Calculated properties

Q: What does PET-OMat-S (machine-learned potential) give for tetragonal Dy4SiSe3 (I4/mmm, tetragonal)?
A: The formation energy is -1.58 eV per atom.